Y2BiScO6 [R-3], (0001) surface | the study of adsorption in HSE06+D4 (starting from r2SCAN's structures) | adsorption energy of H2O by HSE06+D4: -0.56 eV
Mn1 O16 Ti7 [P2_1/m], (20-1) facet | the study of adsorption in HSE06+D4 (starting from r2SCAN's structures) | adsorption energy of H2O by HSE06+D4: -0.93 eV | adsorption energy of NH3 by HSE06+D4: -1.49 eV | adsorption energy of H2O less that of NH3 by HSE06+D4: 0.57 eV
Cu1 O4 Re1 [Fd-3m], (111) facet | the study of adsorption in HSE06+D4 (starting from r2SCAN's structures) | adsorption energy of H2O by HSE06+D4: -0.36 eV | adsorption energy of NH3 by HSE06+D4: -0.65 eV | adsorption energy of H2O less that of NH3 by HSE06+D4: 0.28 eV
Ba10 Cu2 Nb15 O50 Rb3 [P2/m], (001) facet | the study of adsorption in HSE06+D4 (starting from r2SCAN's structures) | adsorption energy of H2O by HSE06+D4: -0.69 eV
NaAgGa2O4 [Pc], (010) surface, slab: large | the study of adsorption in HSE06+D4 (starting from r2SCAN's structures) | adsorption energy of H2O by HSE06+D4: -0.97 eV
Mn1 O10 Ti4 [I4_1/a], (211) facet | the study of adsorption in HSE06+D4 (starting from r2SCAN's structures) | adsorption energy of H2O by HSE06+D4: -0.94 eV | adsorption energy of NH3 by HSE06+D4: -1.50 eV | adsorption energy of H2O less that of NH3 by HSE06+D4: 0.57 eV
Ag1 O7 S2 [C2/c], (110) facet | the study of adsorption in HSE06+D4 (starting from r2SCAN's structures) | adsorption energy of H2O by HSE06+D4: -0.66 eV
BaSc2Te4 [Pnma], (100) surface | the study of adsorption in HSE06+D4 (starting from r2SCAN's structures) | adsorption energy of H2O by HSE06+D4: -1.04 eV